Computed values

DFT-HSE06 gives the (11-20) surface of AgAuAl2O4 (P-6m2) (7.2 Å film) a calculated band gap of 1.59 eV.